Simulation summary

At the r2SCAN+U level, Ca2CrReO6 (P21/c) shows a calculated band gap of 0.00 eV.
At the r2SCAN+U+rVV10 level, CoWI5 (C2/m) shows a calculated band gap of 2.13 eV.